First-principles data

We ran MACE-MPA-0 (machine-learned potential) on Pb$_{6}$SiO$_{8}$ [F-43m, no. 216] and found that its Voigt–Reuss–Hill shear modulus is 16.99 GPa, its Young's modulus (Voigt–Reuss–Hill average) is 43.40 GPa, its C11 is 48.46 GPa, its C12 is 24.49 GPa, its C44 is 21.46 GPa and its Poisson's ratio (Voigt–Reuss–Hill average) is 0.277. When AgNaSn$_{2}$Cl$_{6}$ (silver sodium tin chloride) [R3, no. 146] is calculated with GGA-PBEsol, the volume per atom is 27.4 Å3/atom. We ran HSE on Mo$_{2}$Pb$_{3}$Sb (molybdenum lead antimonide) [Fmm2, no. 42] and found that its θ$_{D}$ from elastic constants is 293.9 K. We ran r²SCAN on Sc2CS [R3m] (remark: without LO-TO splitting) and found that its highest Γ-point phonon frequency is 548 cm⁻¹. When Ti$_{3}$In intermetallic [I4/mmm, no. 139] is calculated with MACE-MPA-0 (machine-learned potential) (remark: without LO-TO splitting), the highest Γ-point phonon frequency is 193 cm⁻¹. When ordered BeS$_{0.2}$Te$_{0.8}$ [R3m, no. 160] (-1% (10-10) biaxial strain) is calculated with r²SCAN, the volume per atom is 20.7 Å3/atom. When silver aluminum disulfide [R-3m, no. 166] (-2.4% strain applied along the [1-100] axis) is calculated with r2SCAN50, the calculated minimum direct band gap is 5.644 eV. Experimentally, unstrained AgAlS2 (chalcopyrite, I-42d) has a band gap of 3.13 eV. We ran r2SCAN+rVV10 on NaScPb$_{2}$O$_{6}$ (sodium scandium lead oxide) [R3, no. 146] and found that its volume per atom is 13.1 Å3/atom. We ran mTASK on BaIn2P2 [R-3m] and found that its directionally averaged hole effective mass (harmonic mean) is 0.210 m₀. When Tl$_{2}$BaSn$_{2}$Te$_{4}$ (thallium barium tin telluride) [C2/m, no. 12] (+3% strain applied along the [010] axis) is calculated with Hartree-Fock+SOC, the calculated minimum direct band gap is 4.566 eV. When BaMgAg2V2O8 [P-3] is calculated with B1WC, the volume per atom is 13.2 Å3/atom. When V$_{3}$MoSi$_{2}$Ge$_{2}$ [Pmm2, no. 25] (in the Ti$_{3}$MoSi$_{2}$Ge$_{2}$ lattice) is calculated with GGA-PBEsol, the N(E) within ~0.2 eV of E$_{F}$ is 0.880 states/eV per atom. When SrCaO2 [P4/nmm] (2 + 2 superlattice) is calculated with LDA (remark: doubtful), the effective mass of electrons is 0.53 m₀. We ran r²SCAN on Ca2Pd3Si [R-3m] (+1% biaxial strain in the (11-20) plane) and found that its out-of-plane strain normal to (11-20) is -0.706 %. We ran r²SCAN on InAu2ZnAl [P3m1] and found that its ρλ along the c-axis is 14.21 10⁻¹⁶ Ω m². When Mg$_{2}$AlSi (magnesium aluminum silicide) [Amm2, no. 38] (in the Mg$_{2}$GaSi lattice) is calculated with GGA-PBEsol, the electron-phonon resistivity at 300 K is 13.6 micro-ohm cm.